DFT results

With r2SCAN meta-GGA, we obtain for a complex of an oxygen interstitial defect and a substitutional carbon impurity in Ge (at the measured lattice, charge 0, Cs symmetry, local vibrational mode: the 5th highest of 5) a KE(defect O)/KE(mode) of 0.49, a kinetic energy distribution (KED) fraction for one germanium atom 1.76 Å from the defect's oxygen of 0.24, a kinetic energy distribution (KED) fraction for one germanium atom 1.79 Å from the defect's oxygen of 0.23 and a vibration angle of the defect's O atom from a ⟨111⟩ direction of 20 deg.
Calculations on the reaction Hf(acac)* + F* + Hacac(g) → Hf(acac)2* + HF(g) at a top Hf atom (originally bonded to 6 F) on amorphous HfOF2 (a-HfOF2) (1.39 nm² cell) with HSE06-D3(BJ)//r²SCAN+rVV10 (remark: not checked against measurements; a state may be metastable; one site of one small amorphous model) yield a ligand uptake energy (negative = exothermic) of -0.40 eV.
With RPBE-D3//r²SCAN+rVV10, we obtain for NO adsorbed on GaN(0001) with NH2 on 3/4 of the top Ga atoms and NH3 on the remaining 1/4 (coverage 0.95 per nm², intact) (remark: not checked against measurements; the slab has an unscreened polarization field) an adsorption energy (negative if bound) of -0.20 eV.
Calculations on an oxygen–indium divacancy in bixbyite In2O3 (on the In site with 6 O neighbours at a mean 2.19 Å, net spin 1 μB at charge 0 and 0 μB at charge -1) with HISS + one-dimensional multiphonon theory with HSE06 coupling (remark: one charge is never the lowest (negative U); other routes probably dominate; such values missed their lab check badly, and real capture can be far faster) yield an electron capture cross section by direct multiphonon emission at 300 K for the defect in charge state 0 of 3.5e-17 cm².
Calculations on an O atom (bonded to 3 Ga at 1.78 to 2.09 Å) in amorphous GaZnO_x (Ga/Zn = 5/1) (defect-free, quenched sample 7) with HSE06 on r²SCAN geometries (remark: such values missed their lab check; a learned potential made the glass) yield a NQCC C_Q for ¹⁷O of 5.47 MHz.
Calculations on the etch step (*O)3SiF + HF(g) + HF(g) → (*O)2SiF2 + *OH + HF(g) (HF breaking the Si-O back bond, with a second HF as the proton's relay) on α-cristobalite SiO2(101) with 4.9 NH2 per nm² (1.63 nm² cell) with RPBE//r²SCAN+rVV10 (remark: not checked against measurements; the surface is metastable, as it has a lower form) yield an E(slab with both reactants co-adsorbed) − E(slab) − ΣE(isolated molecules) of -0.79 eV, a ΣE(isolated products) − ΣE(isolated reactants) of 0.79 eV, an overall reaction energy at the best site identified (reactants and products both separated) of -0.11 eV and an energy of the adsorbed products relative to the separated reactants of 0.46 eV.
With HSE06-D3(BJ)//r²SCAN+rVV10, we obtain for the reaction Ge2H6(g) + H* → GeH3* + GeH4(g) (exchange with a surface group; the molecule's Ge atom gives one of its own H atoms to the leaving group, and takes the surface's) at a surface Sn atom next to Ge on (2×1) phase of H-covered Ge(001) (2.56 nm² cell) (remark: not checked against measurements; the path's product lies well above the lowest) an energy change on going from the separated reactants to the separated products of 0.68 eV, a reaction energy ΔE, separated reactants → adsorbed products (before desorption) of 0.43 eV and an energy required to desorb the gaseous product of 0.25 eV.
Calculations on rock-salt MgO with 4 Ba for Mg in 16 formula units (one quasi-random cell, stress-free, space group P1, pseudocubic axes a ≤ b ≤ c) with DFT-LDA (remark: not checked against measurements; the rock-salt cell is probably only metastable; the rock-salt cell is partly reconstructed; includes local shifts around the defects) yield a mean polar off-centring of magnesium along the a axis of 0.063 angstrom, a mean Mg polar displacement along the b axis of 0.255 angstrom, an average c-axis polar displacement of magnesium atoms of 0.202 angstrom and an ionic contribution to the polarization based on formal charges of 29.2 μC/cm².
With r2SCAN meta-GGA, we obtain for bismuth diffusing by the vacancy mechanism in ZrN (space group #225) (on Zr's site, paired with a vacancy of Zr) (remark: this method missed its lab check) an extrinsic diffusion activation energy (fixed vacancy concentration) of 3.93 eV.
With rev-vdW-DF2, we obtain for the band of the scissor of NH2 bonded to Si (the higher in wavenumber of 2 such; one mode per cell) at the reacting site after the step N-H* + N-Hf(NH2)3* → (N)2Hf(NH2)2* + NH3 (earlier: HfCl4 binds at N-H and loses Cl as HCl, then NH3 replaces the grafted group's Cl with NH2, releasing HCl (three times)) on β-Si3N4(0001) with 6.0 NH2/nm² and 6.0 NH/nm² (1.5 nm² cell) (remark: such values missed their lab check in r2SCAN+rVV10; the product may have lower forms) a band position (harmonic approximation) of 1573 cm-1.
Calculations on tetragonal (P42/nmc) Hf0.5Zr0.5O2 with N on 3.12% of the anion sites and compensating vacancies on 1.56% of the O sites (clamped to the polar phase's (111) plane at 0% biaxial strain, in its own lowest orientation, one quasi-random Hf16Zr16O61N2 cell) with DFT-LDA (remark: the same calculation in r2SCAN+rVV10 missed its lab check; linear only in small fields) yield an average clamped static dielectric constant of 42.0, a static permittivity normal to the film at fixed strain, with its fourfold axis at about 55° to the film's normal of 42.9, a lowest principal static dielectric constant at constant strain of 20.8, a middle principal static relative permittivity at fixed strain of 50.1 and a maximum principal value of the clamped static dielectric tensor (constant strain) of 55.2.
Calculations on a Ga atom (bonded to 4 O at 1.82 to 1.93 Å) in amorphous InGaO_x (In/Ga = 1/5) (defect-free, quenched sample 8) with HSE06 on r²SCAN geometries (remark: such values missed their lab check; a learned potential made the glass) yield a C_Q(⁷¹Ga) of 35.0 MHz.
With r2SCAN meta-GGA, we obtain for an O atom (bonded to 2 Ga and 1 Zn; 2.95 Å from the defect) at an O vacancy (charge 0; the missing O was bonded to 2 Ga and 1 Zn; nearest metals Ga at 1.5 Å, Ga at 1.6 Å, Zn at 3.3 Å, Ga at 3.3 Å and Ga at 3.5 Å) in amorphous Ga-Zn oxide (Ga:Zn = 2:1) (remark: such values missed their lab check; a learned potential made the glass) a NQCC C_Q for ¹⁷O of 3.86 MHz and a quadrupole asymmetry parameter η of 0.44.
With rev-vdW-DF2 on r²SCAN+rVV10 geometries, we obtain for the reaction Ge-Se + H2 → Ge-H + H-Se of one molecule with one Ge-Se bond in GeSe in non-crystalline form (at one 2.38 Å bond picked as typical, with the attacked Ge bonded to 2 Se and 2 Ge, and the leaving Se to 2 Ge at an angle of 105° to the bond) (remark: the same calculation in r2SCAN+rVV10 missed its lab check on reaction energies; a learned potential made the glass) a product-state energy with the free molecule plus empty glass as the zero of energy (negative = more stable) of 1.23 eV.
With RPBE//rev-vdW-DF2, we obtain for the reaction HCOOH* → HCOO* + H* on Rh(111) precovered with 1.9 acac per nm² (1.57 nm² cell, acac: acetylacetonate) (remark: any barrier to entering the layer is left out) a transition-state energy referenced to the vapour-phase reactant of 0.47 eV.
With HSE06 hybrid DFT, we obtain for titanium replacing magnesium in Zn3MgSe4 (space group #215) (an ordered alloy) (remark: this method missed its lab check on levels) a zero-phonon energy for hole capture at a centre of charge 0 of 1.56 eV, a Franck-Condon shift dFC for capture of a hole by a center of charge 0 of 0.31 eV, a mean phonon energy Eph for capture of a hole by the 0 charge state of 24 meV, a lower bound on the electron–phonon coupling strength (Huang–Rhys S) for hole capture at defect charge 0 of 12.9, a crossing-point barrier for nonradiative multiphonon hole capture by the center in charge state 0 of 1.24 eV and an emission maximum assuming radiative hole capture by a center of charge 0 of 1.25 eV.